First-principles data

PBEsol run on SnGe6Si in R3, rhombohedral, neutral antisite Ge on the Sn sublattice, 32-atom cell, from the pure elements finished: formation energy = 0.0 eV
PBEsol run on gallium antimonide in R-3m, rhombohedral, neutral Ga vacancy, 28-atom cell, Ga-rich finished: formation energy = 1.6 eV
r2SCAN run on TiZr2C in P-6m2, hexagonal (remark: doubtful: the average over energy may be far from the value at the Fermi level itself, and can even change the other way) finished: D(E) averaged from about 0.4 eV below to about 0.4 eV above E_F = 0.762 states/eV per atom
EAM (force field) run on Co2MoTi3 in Cmmm, orthorhombic finished: average volume per atom = 15 Å3/atom
r2SCAN run on VCr2 in Cmcm, (010) surface, 6.1 Å film finished: specific surface energy = 3.3 J m-2
r2SCAN run on PtY8Se3S4 in R-3m, rhombohedral, neutral antisite S on the Se sublattice, 32-atom cell finished: D(E) averaged from about 0.4 eV below to about 0.4 eV above E_F = 0.447 states/eV per atom
r2SCAN run on MnAuAg in I4mm, (110) surface, 4.7 Å film finished: computed band-gap energy = 0.0 eV
EAM (force field) run on MoW2Ta in Fm-3m, cubic finished: bulk modulus B = 265 GPa